Calculated properties

Sr2Ca2SiGe (P-4m2) by PBEsol+SOC -> theoretical direct band gap 0.375 eV